DFT results

Within DFT-r2SCAN, Ga4SiC4 (P63mc) is found to have an effective mass of electrons of 0.29 m_0.
Within DFT (LDA), CS14 (R-3m) (under biaxial strain of +1.5% in the (0001) plane) is found to have an effective mass of electrons of 0.71 m_0.
PbH3Cl (Cmc21) (pressure: 1 GPa) was studied in r²SCAN+D3(BJ), where its effective mass of electrons equals 0.38 m_0.
X2-Y2SiO5 (C2/c) (under biaxial strain of +2% in the (001) plane) was studied in DFT-r2SCAN, where its effective mass of electrons equals 0.57 m_0.
Ba3TiO5 (P-43m) was studied in OFR2, where its effective mass of electrons equals 0.44 m_0.
Within TASK, Na2LiSbSe4 (I-4) (at the lattice parameters of Na2LiPSe4) is found to have an effective mass of electrons of 0.69 m_0.
ScBiS3 (P-1) was studied in DFT-PBEsol, where its effective mass of electrons equals 1.64 m_0.
MgK2SiTeSe3 (Cm) (on the lattice of MgTl2SiTeSe3) was studied in AK13, where its effective mass of electrons equals 0.68 m_0.
C8H26Al2N4 (P-1) (under biaxial strain of +2% in the (001) plane) was studied in r²SCAN+D3(BJ)-ATM, where its effective mass of electrons equals 1.23 m_0.
O (Pnnm) was studied in r²SCAN+D3(BJ), where its effective mass of electrons equals 2.27 m_0.
Within HSE06+D3, Kr (Fm-3m) is found to have an effective mass of electrons of 0.52 m_0. As measured, Kr (solid, Fm-3m) has an electron mass of 0.5 m_e (from Wannier series of methyl iodide impurity, impurity absorption spectra).
Within DFT-r2SCAN, Ac2SeTeF2 (P-3m1) is found to have an effective mass of electrons of 0.35 m_0.
Ag3ZrF7 (R3m) was studied in DFT-r2SCAN, where its effective mass of electrons equals 0.64 m_0.
Within DFT-PBEsol, Li2CrBr5 (Cm) (remark: doubtful) is found to have an effective mass of electrons of 0.87 m_0.
Within DFT-PBEsol, KMnCl3 (Pm-3m) (pressure: 1 GPa) (remark: doubtful) is found to have an effective mass of electrons of 2.56 m_0.
Within DFT (LDA), BeCd2Se2Te (P3m1) (at the lattice parameters of BeZn2Se2Te) is found to have an effective mass of electrons of 0.12 m_0.